First-principles data

At the r²SCAN level, a vacancy of O in α-quartz SiO2 [P3221] (net spin 1 μB at charge +1 and 0 μB at charge 0, in a metastable form at charge 0) (remark: one charge is never the lowest (negative U); such barriers missed their lab check, and real ones can be far lower) shows a Marcus-theory energy barrier to electron capture, initial charge +1 of 0.17 eV, a classical hole capture barrier at charge 0 from the configuration coordinate diagram of 1.25 eV and a Marcus barrier for valence-band hole capture by the 0 charge state of 1.20 eV. At the HSE06 ΔSCF on r2SCAN+rVV10 geometries level, a Cl atom (bonded to Ti, and to Ga of the surface) of intact adsorbed TiCl4 on pristine am-InGaZnO4 surface (adsorbed at an areal density of 0.86/nm²) (remark: not checked against measurements; one small patch, and a learned potential made the glass) shows an E_B(Cl 2p3/2) − E_B(Cl 2p3/2, Cl bonded to Ti in TiCl4 gas) of -1.25 eV. At the r2SCAN ΔSCF on r2SCAN+rVV10 geometries level, a Cl atom (bonded to Si; accepting 2 H bonds from O; one of 2 alike) of intact adsorbed SiH2Cl2 on hydroxylated α-Al2O3(0001) surface with 15.3 bridging OH groups per nm² (adsorbed at an areal density of 0.73/nm²) (remark: its lab check passed, but had no case like this; a bond of the surface opens) shows an E_B(Cl 2p3/2) (adsorbate-free surface E_vac = 0, calibrated to one experimental line) of 202.82 eV. According to r²SCAN, oxygen interstitial (O_i) in a-In-Ga-Zn-O with In:Ga:Zn = 1:3:2 (peroxide-type site, coordination in charge state 0: O_a (Ga 1.89 Å, In 2.13 Å), O_b (Ga 1.93 Å, In 2.55 Å)) (remark: a learned potential made the glass; not checked against measurements, and a related check on crystals missed; the RPA puts such levels lower in energy; one site in one model) has a transition level ε(0/2-) measured down from the CBM of 1.07 eV. At the one-shot HSE06 on r2SCAN+rVV10 orbitals and geometries level, free-standing SnO2 in the rutile structure (P42/mnm, (101) slab, thickness = 6 cation layers) (27 Å² surface cell, 1 × (one O swapped for 2 Cl) on each of the top and bottom faces) (remark: this method missed its lab check; the k-mesh can miss a band edge) shows a depth of the bulk valence band maximum below the average of the two surface vacuum levels of 9.32 eV. According to transition-state theory on r2SCAN+rVV10, benzenethiol adsorbed on amorphous Si3N4 with 4.3 NH2 and 4.3 NH per nm² (1.16 nm² cell) (remark: not checked against measurements; one patch of a glass that a learned potential made; the slab has a lower form) has an Arrhenius desorption activation energy of the intact molecule at 250 °C of 0.71 eV, a lg(A/s⁻¹) for desorption of the undissociated molecule, T = 250 °C of 17.2, a log10(k_des/s⁻¹) for molecular desorption at 150 °C of 8.7, a log10(k_des/s⁻¹) for molecular desorption at 250 °C of 10.4, a log10(k_des/s⁻¹) for molecular desorption at 350 °C of 11.4 and a log10(k_des/s⁻¹) for molecular desorption at 450 °C of 12.2. At the binary-encounter-Bethe (BEB) theory on Hartree-Fock orbitals with an ωB97M-V threshold level, gaseous PhOMe (name: anisole) shows a total electron ionization (EI) cross-section maximum of 16.4 Å². At the HSE level, polar orthorhombic (Pca21) HfO2 with Si on 3.12% of the cation sites and uncompensated vacancies on 3.12% of the O sites (stress-free, one quasi-random Hf31SiO62 cell) (remark: not checked against measurements) shows an a lattice parameter of 5.244 angstrom, a lattice parameter b of 5.012 angstrom and a lattice constant c of 5.025 angstrom. At the LDA level, antipolar orthorhombic (Pbca) Hf0.5Zr0.5O2 with Sc on 6.25% of the cation sites and compensating vacancies on 1.56% of the O sites (clamped to the polar phase's (111) plane at +2% biaxial strain, in its own lowest orientation, one quasi-random Hf15Zr15Sc2O63 cell) (remark: not checked against measurements) shows an energy relative to the polar orthorhombic Pca2_1 film of -7.2 meV per formula unit. According to HSE06 on r2SCAN+rVV10 geometries, Hf0.5Zr0.5O2 + 6.25 at.% Ti (cation basis), orthorhombic Pbca, antipolar (polar-phase (111) in-plane lattice, ε_∥ = +3%, this phase in its lowest-energy epitaxial orientation, single quasirandom Hf15Zr15Ti2O64 supercell) (remark: not checked against measurements) has an energy relative to the polar orthorhombic Pca2_1 film of 36.1 meV per formula unit. At the LC-ωPBE-D3(BJ)/SMD//B3LYP-D4 level, the reaction of the SiO2 model cluster Si(OH)3-OSiH3 with OH⁻ and N(CH3)4⁺ in water that breaks the Si–O bond (reactants plus 3 explicit H2O, preformed etchant complex conc. 1 M, associative mechanism) (remark: this method missed its lab check) shows a G(reactant complex) − G(separated reactants) at 25 °C of -19.7 kJ/mol, a free energy of the Si–O bond-forming transition state TS1 relative to the isolated reactants at 25 °C of 37.7 kJ/mol, a ΔG of the adduct intermediate with respect to the separate reactants at 25 °C of 7.5 kJ/mol, a free energy of the second transition state (Si–O bond breaking) relative to the isolated reactants at 25 °C of 28.3 kJ/mol and a Gibbs free energy change from the separated reactants to the product complex at 25 °C of -20.7 kJ/mol. At the ωB97M-V/SMD//B3LYP-D4 with 12 explicit outer waters level, [Ni(H2O)6]²⁺ + C6H5N3 ⇌ [Ni(C6H5N3)(H2O)5]²⁺ + H2O in water (ligand, in any protonation state: benzotriazole) (remark: this method missed its lab check; the method's mean absolute error on like measurements is 1.8 log units) shows a log10 of the association constant at 25 °C of 2.6 and a standard Gibbs free energy change for the reaction at 25 °C of -14.8 kJ/mol.